At the GGA-PBEsol level, Mo$_4$GeC$_2$Sb (P$\bar{6}$m2) (remark: without LO-TO splitting) shows a top optical phonon of 615 cm⁻¹.